compound  system  functional  remark  equilibrium charge state for EF = E_VBM of 4H-SiC [e]  stable charge state at the CBM of 4H-SiC [e]
C_i near the SiO₂/4H-SiC interface on the polar c-plane faces  6.8 Å deep in the 4H-SiC from interface 1, Si face (0001) in contact with SiO₂, bonds to 1 C + 2 Si in charge state +2, to 1 C + 3 Si in charge state -2  TASK  one site in one model; shallow levels aren't counted; a lower state of another sort isn't counted  2  -2